| Compound | Symmetry | System | Theory | Result |
|---|---|---|---|---|
| orthorhombic RuPt₄NiGe₄ | Amm2, no. 38 | - | AM05 | density of states within about 0.2 eV of the Fermi level 0.513 states/eV per atom |
| Sc6HfGeN | F-43m | - | LDA | density of states within about 0.2 eV of the Fermi level 1.024 states/eV per atom |
| B20 chromium monogermanide | P2₁3, no. 198 | under 3 GPa pressure | r2SCAN | density of states within about 0.2 eV of the Fermi level 0.581 states/eV per atom; spin polarisation near the Fermi level -20.91 %; largest spin moment on one atom 2.022 μB |
| orthorhombic La₂NiCuSi₄ | Amm2, no. 38 | - | r2SCAN | density of states within about 0.2 eV of the Fermi level 0.266 states/eV per atom |
| rhombohedral CoPdGeSi₃ | R3m, no. 160 | in the unit cell of CoNiGeSi₃ | r2SCAN | density of states within about 0.2 eV of the Fermi level 0.150 states/eV per atom; shear modulus (Hill average) 50.27 GPa; Young's modulus (Hill average) 141.2 GPa; elastic constant C11 322.0 GPa; elastic constant C12 189.2 GPa; elastic constant C13 215.6 GPa |
| tetragonal tungsten digermanide (WGe₂) | I4/mmm, no. 139 | +1.2% biaxial strain parallel to (110) | PBEsol | density of states within about 0.2 eV of the Fermi level 0.306 states/eV per atom; mean Fermi velocity 4.643 10⁵ m/s; energy relative to the unstrained cell 6.051 meV/atom; mean in-plane stress, positive in tension 5.314 GPa |
| tetragonal BaPt₃Si | P4/nmm, no. 129 | - | r2SCAN+rVV10 | density of states within about 0.2 eV of the Fermi level 0.218 states/eV per atom |
| tetragonal SnCd₂S₂Se | I4mm, no. 107 | +0.75% biaxial strain parallel to (110) | SCAN+rVV10 | density of states within about 0.2 eV of the Fermi level 0.120 states/eV per atom |